## As1 Ga1 In2 Sb2(100) surface (space group Imm2), thickness t = 8.8 Å
DFT-PBE results
electron affinity χ: 3.80 eV